Task: estimate the AM05 result for carbon incorporated on the oxygen sublattice in anti-ThCr2Si2-type La2BiO2 (1 in every 10 substituted).
Answer: density of states within about 0.4 eV of the Fermi level 0.321 states/eV per atom

Q: What does PET-OMat-S (machine-learned potential) give for tetragonal LaPtAuSi2 (lanthanum platinum gold silicide) (P4/nmm)?
A: The formation energy is -0.96 eV per atom.

Q: What does DD-r2SCANH give for selenium incorporated on the tellurium sublattice in hexagonal zinc telluride (ZnTe) (P6422) (1 in every 12 substituted)?
A: The computed widest gap near the Fermi level is 1.372 eV and the computed gap between filled and empty levels is 1.372 eV.
As measured, undoped ZnTe (F-43m) has a band gap of 2.26 eV (298 K).

Q: What does PBEsol give for the (11-20) surface of rhombohedral InSnSb (indium tin antimonide) (R3m) (4.2 Å thick) (remark: doubtful)?
A: The density of states within about 0.2 eV of the Fermi level is 0.398 states/eV per atom.